| crystal | space group | functional | remark | highest Γ-point phonon frequency [cm^-1] |
|---|---|---|---|---|
| Ru₃TaSi₂ | P4/mmm, no. 123 | PET-OMat-S (machine-learned potential) | without LO-TO splitting | 402 |
| Cu₂NiCo | P3m1, no. 156 | EAM (force field) | without LO-TO splitting | 300 |